{"formula": "interstitial H near the interface of Al2O3 on As-terminated In0.5Ga0.5As(001)", "case": "0.3 Å into the amorphous Al2O3 from interface 2, the lower As-terminated (001) face of In0.5Ga0.5As against Al2O3, bonded to 1 O at charge +1, bonded to 2 Al at charge -1", "xc": "HISS", "remark": "one site in one model; shallow levels aren't counted; includes a wider rearrangement of the stack; its depth differs with its charge", "stable charge with the Fermi level at the VBM of In0.5Ga0.5As [e]": 1, "stable charge with the Fermi level at the CBM of In0.5Ga0.5As [e]": -1}